Computed values

Within PBEsol+DMFT, orthorhombic RhSn in Pnma, no. 62 (-2.4% equibiaxial strain in (100)) is found to have a largest lasting moment of a d shell in the paramagnet of 0.041 μB, a largest instantaneous moment of a d shell of 1.129 μB and a mass enhancement of the quasiparticles of 1.067.